Computed values

According to DFT-PBEsol, a neutral Ga vacancy (8-fold site) in Ca2Au4AgGa3 [P-4m2] (30-atom cell) has an electronic DOS in a window of about ±0.4 eV centered on the Fermi energy of 0.401 states/eV per atom.
At the DFT-HSE06 level, a Hf(Zr) center in ZrV2Ga4 [I4/mmm] (1 in 4) shows an electronic DOS in a window of about ±0.4 eV centered on the Fermi energy of 0.310 states/eV per atom.
Experiment gives TiS (P63/mmc) a formation enthalpy of -282.1 kJ/mol, or -1.462 eV/atom (298.15 K). At the DFT-HSE06 level, titanium monosulfide [P6_3/mmc] (remark: doubtful: it includes the strain energy of another functional's geometry) shows an E_form of -1.54 eV atom⁻¹.
At the HLE16 level, ScIn2CrO6 [R3] shows a max. atomic spin moment m_s of 3.258 μB.
At the DFT-HSE06 level, Rh8Pt3 [C2/m] shows an electronic DOS in a window of about ±0.4 eV centered on the Fermi energy of 1.043 states/eV per atom.
At the PET-MAD-S 1.6 (machine-learned potential) level, W3Al8 [C2/m] (remark: without LO-TO splitting) shows a highest optical phonon frequency at Γ of 405 cm-1.
According to DFT-PBEsol, a Ga(B) center in Sc2Ni6B [Fm-3m] (1 in 4) has a ΔE_sub of 1.59 eV.
According to DD-RSH-CAM, TiGeN2O [Cc] has a computed maximum gap around the Fermi energy of 5.077 eV and a computed HOMO-LUMO gap of 5.077 eV.
At the HISS level, the (110) surface of Ti4Al5 [I4/mmm] (12.2 Å film) shows an electronic DOS in a window of about ±0.2 eV centered on the Fermi energy of 0.525 states/eV per atom.
At the TM level, a Fe(Ge) center in GeAs2Te4 [R-3m] (14.3% Fe) shows a M_tot per cell of 4 μB and a max. atomic spin moment m_s of 3.094 μB.
At the DFT-HSE06 level, Co3Si(100) [Pmmn] (7.9 Å film) shows an electronic DOS in a window of about ±0.2 eV centered on the Fermi energy of 0.182 states/eV per atom, a spin polarization near the Fermi level of 45.93 % and a max. atomic spin moment m_s of 1.931 μB.
At the DFT-r2SCAN level, Hf5AlPb2(101) [I4/mcm] (12.3 Å film) shows a work function φ of 3.73 eV.
At the rMS-RPBEl level, BaAg2SiSe2Te2(110) [Fmm2] (3.6 Å film) (remark: doubtful: it includes the strain energy of another functional's geometry) shows a surface formation energy of 0.10 J m⁻².
According to PET-OMat-S (machine-learned potential), an Ag(Pd) center (site 2 of 2) in D022 TaPd3 [I4/mmm] (1 in 27) has a ΔE_sub of 1.21 eV.
According to DFT-r2SCAN, P substituting for S (next to 4 Sc) in Sc5AgS8 [I-4m2] (1 in 16) has a cell parameter a of 7.564 Å, a unit-cell parameter c of 10.82 Å, a mean dopant–neighbour distance over the 4 closest atoms of 2.629 Å and a relative change in mean atomic volume of 0.259 %.
According to DFT-PBEsol, La2CrGa6 [Fm-3m] (remark: not the ground state) has a wavenumber of the lowest-lying optical phonon at the Brillouin zone centre (negative if imaginary) of 84.20 cm-1.